First-principles data

compound  case  theory  remark  result
cubic boron nitride  Ag dopant on a B site  r2SCAN  this charge state isn't settled  minimum Ag–N interatomic distance in charge state +2 1.90 Å; distance of the Ag atom from the lattice site, charge +2 0.00 Å; minimum Ag–N interatomic distance in charge state 0 1.91 Å; distance of the Ag atom from the lattice site, charge 0 0.05 Å
AlP (space group F-43m) doped with 7.6×10²⁰ cm⁻³ Si occupying 3.12% of the Al sublattice  periodically repeated neutral dopants, lattice constants fixed at the undoped r2SCAN values, no SOC  LAK on r2SCAN geometries  not checked against measurements  E_F − E_C 0.289 eV
α-gallium mononitride  Sc–N complex (Sc_Ga–N_i), overall spin moment 1 μB when the defect charge is +2, 2 μB when it is +1  HSE06  the carrier changes its orbital on the way; from an extrapolated curve; such barriers missed their lab check, and real ones can be far lower  classical activation energy for hole capture at charge +1, from the CC diagram 0.13 eV
gaseous MoCl4  name: molybdenum tetrachloride  binary-encounter-Bethe (BEB) theory on G0W0 levels//ωB97X-D3(BJ)  not checked against measurements  Maxwellian EII rate coefficient at kT_e = 2 eV 3.7e-16 m³/s; Maxwellian EII rate coefficient at kT_e = 3 eV 3.4e-15 m³/s; Maxwellian EII rate coefficient at kT_e = 5 eV 2.4e-14 m³/s; Maxwellian EII rate coefficient at kT_e = 10 eV 1.3e-13 m³/s